compound; space group; theory; result
Lu4 O9 Sr3; R32, #155; DFT-r2SCAN; r2SCAN electronic dielectric constant 3.75
O1 Ra3 Si1; Pnma, #62; DFT-r2SCAN; volume 34.2 Å3/atom
Hf1 N4 Ti3; Pm-3m, #221; DFT-r2SCAN; volume 10.1 Å3/atom
LiTaSe2; R-3m; DFT-HSE06; ΔEf -1.14 eV per atom